Compound & System & Method & Remark & Result \\
\hline
Si40O40N18C10H14 model of amorphous SiOCN with 11 at.% hydrogen & reaction Si-N + HBr → Si-Br + H-N of one molecule with one Si-N bond, at a representative 1.78 Å Si–N bond, attacked Si coordinated by 1 O, 2 N and 1 C, leaving N by 3 Si at 109° and 126° to the bond & r2SCAN+rVV10 & barely checked against measurements; the glass is a bond-switching model; probably about 0.2 eV too low, to judge by coupled cluster on molecules; the attacked bond doesn't fully break & transition-state energy (relative to the free gas and the empty glass) 1.36 eV; activation barrier (from the molecule's lowest state beside the bond) 1.95 eV \\
amorphous GeSe & reaction Ge-Se + H2 → Ge-H + H-Se of one molecule with one Ge-Se bond, at one 2.52 Å bond picked as typical, with the attacked Ge bonded to 3 Se, and the leaving Se to 2 Ge at an angle of 109° to the bond & r2SCAN+rVV10 & barely checked against measurements; a learned potential made the glass; probably about 0.2 eV too low, to judge by coupled cluster on molecules; the attacked bond doesn't fully break; includes a lasting rearrangement of the glass & transition-state energy (relative to the free gas and the empty glass) 1.66 eV \\
α-quartz SiO2(10-10) with 7.6 vicinal silanols per nm² & etch step (*O)SiF3 + HF(g) + NH3(g) → *OH + NH3(g) + SiF4(g) (HF breaking the last Si-O back bond, with NH3 as the proton's relay; once the site has reacted with 2 HF), 1.31 nm² cell & HSE06-D3(BJ)//r2SCAN+rVV10 with a ωB97M-V cluster correction & r2SCAN+rVV10 missed its lab check on barriers; a higher saddle may lie on the way & transition-state energy (relative to the separated reactants) -0.18 eV; reverse barrier (from the adsorbed products) 0.86 eV \\
surface-fluorinated bixbyite In2O3(111) (F coverage: 3.4 atoms/nm²) & ligand transfer F* + Al(CH3)3 → CH3* + AlF(CH3)2, which hands CH3 to a top In atom (originally bonded to 3 O and 3 F; already with 1 CH3 in place of as many F), 1.78 nm² slab cell & RPBE//r2SCAN+rVV10 & r2SCAN+rVV10 missed its lab check on barriers; a higher saddle may lie on the way; other bonds change too; the barrier may be largely the molecule's release from another site & transition-state energy (relative to the separated reactants) 0.92 eV; reverse barrier (from the adsorbed products) 2.25 eV \\